First-principles data

## MgIn2O4 (space group P4122), temperature: 300
r2SCAN results
lattice thermal conductivity in its best direction at 300 K by the Boltzmann equation in r2SCAN: 15.31 W/(m K)
mean lattice thermal conductivity with one isotope of each element at 300 K by the Boltzmann equation in r2SCAN: 14.56 W/(m K)
share of the heat-carrying phonons' scattering that is by four-phonon collisions at 300 K by the Boltzmann equation in r2SCAN: 2.9 %
free path beyond which half of the heat is carried at 300 K by the Boltzmann equation in r2SCAN: 222.0 nm
lattice thermal conductivity along a at 300 K by the Boltzmann equation in r2SCAN: 14.13 W/(m K)
lattice thermal conductivity along b at 300 K by the Boltzmann equation in r2SCAN: 14.13 W/(m K)